Simulation summary

[r²SCAN-D4//PBE0-D3(BJ)] gas-phase reaction CdMe2 + H2O → CdMe(OH) + CH4 (remark: not checked against measurements): reaction enthalpy change, ΔH_rxn (298 K) = -50.8 kJ mol⁻¹
[r²SCAN+rVV10//PBE0-D3(BJ)] gas-phase reaction SiHBr3 → SiBr3 + H (remark: not checked against measurements): molar enthalpy of reaction at 298 K = 347.5 kJ mol⁻¹
[ωB97M(2)//PBE0-D3(BJ)] gas-phase reaction CHCCHCCCHCHO → CHCCHCCCHCO + H (remark: not checked against measurements): molar enthalpy of reaction at 298 K = 303.4 kJ mol⁻¹
[CCSD(T)//PBE0-D3(BJ)] gas-phase reaction HfCl3(NHEt) → HfHCl3 + HN=CHMe (remark: not checked against measurements): reaction enthalpy change, ΔH_rxn (298 K) = 222.8 kJ mol⁻¹
[ωB97M-V//PBE0-D3(BJ)] gas-phase reaction CH3NC(CH3)NCO → CH3NCCH2 + NHCO (remark: not checked against measurements): molar enthalpy of reaction at 298 K = 117.4 kJ mol⁻¹
[ωB97M-V//ωB97X-D3(BJ)] the gas-phase ligand exchange Rh(C2H4)2Cp + AlCl3 → Rh(C2H4)2Cl + AlCpCl2 (remark: not checked against measurements): enthalpy change from reactants to products at 298 K = 142.1 kJ mol⁻¹, molar Gibbs energy change on reaction at 100 °C and a pressure of 1 bar = 133.2 kJ mol⁻¹, molar Gibbs energy change on reaction at 200 °C and a pressure of 1 bar = 130.9 kJ mol⁻¹, molar Gibbs energy change on reaction at 300 °C and a pressure of 1 bar = 128.6 kJ mol⁻¹, molar Gibbs energy change on reaction at 400 °C and a pressure of 1 bar = 126.3 kJ mol⁻¹
[PW6B95-D3(BJ)//ωB97X-D3(BJ)] protolytic cleavage of a ligand from NbF5 by (CH3)3CNH2 yielding Nb((CH3)3CNH)F4 and HF in the gas phase (remark: the same calculation in ωB97M-V missed its lab check on transition metals' reaction enthalpies): enthalpy change from reactants to products at 298 K = 42.6 kJ mol⁻¹
[r²SCAN-D4//ωB97X-D3(BJ)] reaction of NbCl5 with HI to form NbCl4I and HCl in the gas phase (remark: the same calculation in ωB97M-V missed its lab check on transition metals' reaction enthalpies): enthalpy change from reactants to products at 298 K = 9.7 kJ mol⁻¹
[r²SCAN-D4//ωB97X-D3(BJ)] gas-phase ligand exchange between GaF3 and Al(CH3)3 to form Ga(CH3)F2 and Al(CH3)2F (remark: not checked against measurements): enthalpy change from reactants to products at 298 K = -142.8 kJ mol⁻¹
[ωB97M(2)//PBE0-D3(BJ)] gas-phase reaction Al(CH3CH(CH3)O)Cl2 → Al(CH3CHO)Cl2 + CH3 (remark: not checked against measurements): molar enthalpy of reaction at 298 K = 372.7 kJ mol⁻¹
[PBE0-D3(BJ)//ωB97X-D3(BJ)] gas-phase protolysis WH2Cp2 + HCOOH → WH(HCOO)Cp2 + H2 (remark: the same calculation in ωB97M-V missed its lab check on transition metals' reaction enthalpies): enthalpy change from reactants to products at 298 K = -13.4 kJ mol⁻¹
[r²SCAN+rVV10//PBE0-D3(BJ)] gas-phase reaction SiBr2I2 → SiBr2 + I2 (remark: not checked against measurements): molar enthalpy of reaction at 298 K = 289.6 kJ mol⁻¹
[PBE0-D3(BJ)//ωB97X-D3(BJ)] vapor-phase SiF2 insertion into a bond of WCl5 producing W(SiClF2)Cl4 (remark: the same calculation in ωB97M-V missed its lab check on transition metals' reaction enthalpies; strong spin-orbit coupling is left out): enthalpy change from reactants to products at 298 K = -160.3 kJ mol⁻¹
[PW6B95-D3(BJ)//ωB97X-D3(BJ)] the gas-phase protolysis WCl5 + CH3OH → W(CH3O)Cl4 + HCl (remark: the same calculation in ωB97M-V missed its lab check on transition metals' reaction enthalpies; strong spin-orbit coupling is left out): enthalpy change from reactants to products at 298 K = -40.0 kJ mol⁻¹
[PBE0-D3(BJ)] gas-phase reaction Sc(hfac)3 + H2O → Sc(OH)(hfac)2 + Hhfac, hfac: hexafluoroacetylacetonato (remark: not checked against measurements): reaction enthalpy change, ΔH_rxn (298 K) = 92.1 kJ mol⁻¹, reaction entropy ΔS_r (298 K, 1 bar) = 64 J/(mol K)
[CCSD(T)//PBE0-D3(BJ)] gas-phase reaction Rh(EtCp)(CO)2 + H2 → RhH(CO)2 + EtCpH (remark: not checked against measurements): reaction enthalpy change, ΔH_rxn (298 K) = 192.2 kJ mol⁻¹
[r²SCAN-D4//PBE0-D3(BJ)] the gas-phase reaction Al(CH3CH2CH2CH2)(CH3)2 → Al(CH3)2 + CH3CH2CH2CH2 (remark: not checked against measurements): molar enthalpy of reaction at 298 K = 300.8 kJ mol⁻¹
[ωB97M(2)//PBE0-D3(BJ)] gas-phase reaction GaCl2(NMe2) → GaHCl2 + MeN=CH2 (remark: not checked against measurements): reaction enthalpy change, ΔH_rxn (298 K) = 134.4 kJ mol⁻¹
[PBE0-D3(BJ)] gas-phase reaction SiI4 + HF → SiFI3 + HI: reaction enthalpy change, ΔH_rxn (298 K) = -40.5 kJ mol⁻¹, reaction entropy ΔS_r (298 K, 1 bar) = 19 J/(mol K)
[r²SCAN-D4//ωB97X-D3(BJ)] gas-phase reaction Hf(MeCp)2(CH3)2 + SiH3OH → Hf(OSiH3)(MeCp)(CH3)2 + MeCpH, second reactant: a molecular model of a lone silanol, in its smallest model; surface modeled: silica; MeCpH: 1-methylcyclopentadiene (remark: not checked against measurements): enthalpy change from reactants to products at 298 K = -16.3 kJ mol⁻¹
[ωB97M(2)//PBE0-D3(BJ)] gas-phase reaction RuHBr2 → RuBr + HBr (remark: not checked against measurements; spin-orbit coupling is treated only roughly): reaction enthalpy change, ΔH_rxn (298 K) = 210.6 kJ mol⁻¹
[PW6B95-D3(BJ)//ωB97X-D3(BJ)] H + Al(CH3)2Cl → HCl + Al(CH3)2 (abstraction, gas phase): enthalpy change from reactants to products at 298 K = 81.5 kJ mol⁻¹
[r²SCAN+rVV10//PBE0-D3(BJ)] gas-phase reaction cyclo[CHCHCHCHCHCHCHCH] → cyclo[CCHCHCHCHCHCHCH] + H: molar enthalpy of reaction at 298 K = 365.2 kJ mol⁻¹
[rev-vdW-DF2//PBE0-D3(BJ)] gas-phase reaction TaH3Cp2 → TaH3Cp + Cp (remark: not checked against measurements): molar enthalpy of reaction at 298 K = 455.5 kJ mol⁻¹
[PBE0-D3(BJ)//ωB97X-D3(BJ)] the gas-phase oxidative addition Ru(dmbd)(CO)2 + HI → RuH(dmbd)I(CO)2, dmbd: 2,3-dimethylbutadiene (remark: the same calculation in ωB97M-V missed its lab check on transition metals' reaction enthalpies; a species has a lower, rearranged form; the path may end in a higher isomer of the product): enthalpy change from reactants to products at 298 K = -146.6 kJ mol⁻¹
[PW6B95-D3(BJ)//ωB97X-D3(BJ)] H + SiH(CH3)3 → H2 + Si(CH3)3 (abstraction, gas phase): enthalpy change from reactants to products at 298 K = -42.1 kJ mol⁻¹
[ωB97M(2)//PBE0-D3(BJ)] the gas-phase reaction CH3CH(CH3)NCCHNC(CH3)CH3 → CH3C(CH3)NCHCNH + CH3CHCH2 (remark: not checked against measurements): molar enthalpy of reaction at 298 K = 91.3 kJ mol⁻¹
[CCSD(T)//ωB97X-D3(BJ)] gas-phase reaction HfCl4 + SiH3OSiOSiH3 → Hf(SiCl(OSiH3)2)Cl3, second reactant: a molecular model of a twofold Si, which is a silylene; surface modeled: silica (remark: not checked against measurements): enthalpy change from reactants to products at 298 K = -36.9 kJ mol⁻¹
[PBE0-D3(BJ)//ωB97X-D3(BJ)] the gas-phase protolysis TiCl4 + CH3OH → Ti(CH3O)Cl3 + HCl (remark: the same calculation in ωB97M-V missed its lab check on transition metals' reaction enthalpies): enthalpy change from reactants to products at 298 K = -16.5 kJ mol⁻¹
[r²SCAN-D4//ωB97X-D3(BJ)] gas-phase ligand exchange Ir(acac)(CO)2 + SiH(CH3)3 → IrH(CO)2 + Si(CH3)3(OC(CH3)(CHC(CH3)(O))), acac: acetylacetonate (remark: not checked against measurements): enthalpy change from reactants to products at 298 K = 145.3 kJ mol⁻¹
[r²SCAN-D4//PBE0-D3(BJ)] gas-phase reaction Ge(OMe)4 + H2S → Ge(OMe)3(SH) + MeOH (remark: not checked against measurements): reaction enthalpy change, ΔH_rxn (298 K) = -7.7 kJ mol⁻¹
[ωB97M-V//ωB97X-D3(BJ)] gas-phase ligand exchange between TaI5 and AlH3 to form TaHI4 and AlH2I (remark: not checked against measurements): enthalpy change from reactants to products at 298 K = -62.2 kJ mol⁻¹, molar Gibbs energy change on reaction at 100 °C and a pressure of 1 bar = -73.7 kJ mol⁻¹, molar Gibbs energy change on reaction at 200 °C and a pressure of 1 bar = -77.1 kJ mol⁻¹, molar Gibbs energy change on reaction at 300 °C and a pressure of 1 bar = -80.7 kJ mol⁻¹, molar Gibbs energy change on reaction at 400 °C and a pressure of 1 bar = -84.2 kJ mol⁻¹